Computed values

When cubic GaNiNb (F-43m, cubic) (at 600 K) is calculated with r2SCAN, the median mean free path of heat-carrying phonons is 25 nm, the median velocity of the phonons responsible for heat conduction is 3.2 km/s and the thermal-conductivity-weighted median phonon lifetime is 7.0 ps.
We ran r2SCAN on tetragonal YbLiF4 (I4_1/a, tetragonal) (at 600 K) and found that its median mean free path of heat-carrying phonons is 17 nm, its median velocity of the phonons responsible for heat conduction is 2.3 km/s and its thermal-conductivity-weighted median phonon lifetime is 6.0 ps.
We ran r2SCAN+U on triclinic NiZnP2O7 (P-1, triclinic) (at 600 K) and found that its median mean free path of heat-carrying phonons is 12 nm, its median velocity of the phonons responsible for heat conduction is 3.5 km/s and its thermal-conductivity-weighted median phonon lifetime is 3.1 ps.
When trigonal Zn2MgP2 (P-3m1, trigonal) (at 300 K) is calculated with r2SCAN, the median mean free path of heat-carrying phonons is 20 nm, the median velocity of the phonons responsible for heat conduction is 2.7 km/s and the thermal-conductivity-weighted median phonon lifetime is 6.2 ps.